Compound & System & Theory & Remark & Result \\
\hline
reaction Rh(hfac)* → Rh* + hfac* on Rh(100) & hfac: hexafluoroacetylacetonate & rev-vdW-DF2 & this method missed its lab check; a bond is so stretched that an adsorbate may be little more than its pieces & E$_{TS}$ − E$_{IS}$, with the adsorbed reactant as initial state 0.33 eV \\
reaction Mo(cyclo[CCHCHCHCHCH])(C6H6)* → Mo(C6H6)* + cyclo[CCHCHCHCHCH]* on Mo/Si-terminated tetragonal MoSi2(110) & - & rev-vdW-DF2 & this method missed its lab check & E$_{TS}$ − E$_{IS}$, with the adsorbed reactant as initial state 0.77 eV \\
the reaction SiF4* → SiF3* + F* on Si-terminated tetragonal WSi2(112) precovered with 9.6 F per nm² & 1.24 nm² cell & r2SCAN+rVV10//rev-vdW-DF2 & the same calculation in rev-vdW-DF2 missed its lab check on clean surfaces' barriers; the surface itself rearranges; may include a further rebuilding of the surface & E$_{TS}$ − E$_{IS}$, with the adsorbed reactant as initial state 2.33 eV; transition-state energy relative to the gas-phase reactant 1.95 eV; transition-state energy relative to that on the clean surface, both referenced to the gas phase 1.26 eV \\
reaction Co(Me-amd)2* → Co(Me-amd)* + Me-amd* on Co/Si-terminated CoSi2(110) & Me-amd: N,N'-dimethylacetamidinate & r2SCAN+rVV10//rev-vdW-DF2 & the same calculation in rev-vdW-DF2 missed its lab check; may be bound too weakly, as this method favours another spin; DFT didn't follow the whole path & E$_{TS}$ − E$_{IS}$, with the adsorbed reactant as initial state 0.63 eV; transition-state energy relative to the gas-phase reactant -3.14 eV \\
the reaction Ru(CH3C(CH)C(CH2)CH3)* → Ru* + CH3C(CH)C(CH2)CH3* on Al/Ru-terminated RuAl(110) & - & optB88-vdW//rev-vdW-DF2 & the same calculation in rev-vdW-DF2 missed its lab check & E$_{TS}$ − E$_{IS}$, with the adsorbed reactant as initial state 0.87 eV \\
CH$_{3}$CH(CH$_{3}$)OH(ads) → CH$_{3}$C(CH$_{3}$)OH(ads) + H(ads) on Mo(110) at an O precoverage of 10.7 nm⁻² & 1.12 nm² cell & RPBE//rev-vdW-DF2 & the layer has a lower arrangement that the search missed & E$_{TS}$ − E$_{IS}$, with the adsorbed reactant as initial state 1.75 eV; transition-state energy relative to that on the clean surface, both referenced to the gas phase 0.51 eV \\
reaction (MeCp)* → cyclo[C(CH3)CHCCHCH]* + H* on Al-terminated D023-ZrAl3(110) & - & rev-vdW-DF2 & this method missed its lab check & E$_{TS}$ − E$_{IS}$, with the adsorbed reactant as initial state 1.25 eV \\
decomposition of surface-bound Pt(cyclo-CH$_{2}$CH$_{2}$CHCHCH$_{2}$CHCHCH)(CH$_{3}$)$_{2}$ to adsorbed Pt(CH$_{3}$)$_{2}$ and adsorbed cyclo-CH$_{2}$CH$_{2}$CHCHCH$_{2}$CHCHCH on platinum (111) & - & optB88-vdW//rev-vdW-DF2 & the same calculation in rev-vdW-DF2 missed its lab check; an adsorbate's ring lies on the surface, and has nearly left its metal & E$_{TS}$ − E$_{IS}$, with the adsorbed reactant as initial state 0.54 eV \\
reaction Ti(N(CH3)2)3(Cp)* → Ti(cyclo[CCHCHCHCH])(N(CH3)2)3* + H* on Si-terminated C54-TiSi2(111) precovered with 8.8 Si per nm² & 1.82 nm² cell & RPBE//rev-vdW-DF2 & the search may have missed a lower arrangement of the layer; the barrier may be too low, as DFT didn't follow the whole path; the reactant is unbound in this method, so this means little & E$_{TS}$ − E$_{IS}$, with the adsorbed reactant as initial state 1.46 eV \\
dissociation of adsorbed cyclo[C(O)CCHCHCHCH] into cyclo[C(O)CCCHCHCH]* and H* on Ir(100) & - & r2SCAN+rVV10//rev-vdW-DF2 & the same calculation in rev-vdW-DF2 missed its lab check & E$_{TS}$ − E$_{IS}$, with the adsorbed reactant as initial state 0.61 eV \\
the reaction SiI3OCH3* → SiI2OCH3* + I* on Si-terminated NbSi2(10-12) & - & r2SCAN+rVV10//rev-vdW-DF2 & the same calculation in rev-vdW-DF2 missed its lab check; further bonds break past the saddle & E$_{TS}$ − E$_{IS}$, with the adsorbed reactant as initial state 0.20 eV; transition-state energy relative to the gas-phase reactant -0.61 eV \\
reaction Pt(CH3)2(CO)2* → Pt(CH3)2(CO)* + CO* on Si-terminated PtSi(011) (axes b < a < c) precovered with 3.8 N(CH3)2 per nm² & 1.58 nm² cell & RPBE//rev-vdW-DF2 & the reactant is unbound in this method, so this means little & E$_{TS}$ − E$_{IS}$, with the adsorbed reactant as initial state 0.51 eV \\
the reaction MoN(CO)2* → Mo(CO)2* + N* on Mo/N-terminated β-Mo2N(001) & - & RPBE//rev-vdW-DF2 & - & E$_{TS}$ − E$_{IS}$, with the adsorbed reactant as initial state 0.77 eV \\
the reaction NiCl* → Ni* + Cl* on Al-terminated Ni2Al3(10-11) & - & optB88-vdW//rev-vdW-DF2 & the same calculation in rev-vdW-DF2 missed its lab check & E$_{TS}$ − E$_{IS}$, with the adsorbed reactant as initial state 0.31 eV \\
surface step Ni(PF$_{3}$)$_{4}$(ads) → Ni(PF$_{3}$)$_{3}$(ads) + PF$_{3}$(ads) on Al/Ni-terminated NiAl(110) with a preadsorbed CH$_{3}$ coverage of 2.4 nm⁻² & 1.64 nm² cell & optB88-vdW//rev-vdW-DF2 & the same calculation in rev-vdW-DF2 missed its lab check on clean surfaces' barriers & E$_{TS}$ − E$_{IS}$, with the adsorbed reactant as initial state 1.14 eV; transition-state energy relative to the gas-phase reactant 0.47 eV; transition-state energy relative to that on the clean surface, both referenced to the gas phase -0.10 eV \\
the reaction Ru(chd)(CO)3* → Ru(CO)3* + chd* on Ru(0001) precovered with 3.8 CO per nm² & 1.59 nm² cell, chd: 1,3-cyclohexadiene & RPBE//rev-vdW-DF2 & only an estimate, as no saddle converged & E$_{TS}$ − E$_{IS}$, with the adsorbed reactant as initial state 2.37 eV; transition-state energy relative to the gas-phase reactant 1.56 eV \\